Calculated properties

| compound | space group | system | theory | calculated gap between the highest occupied and lowest unoccupied levels [eV] |
|---|---|---|---|---|
| GaGeTe | R-3m | neutral Te-on-Ge antisite, 24-atom cell | PBE+D3(BJ) | 0.000 |
| Ga3Al3P5As | P3m1 | Si_{P} center (site 1 of 5), 20% Si-doped | WC | 0.000 |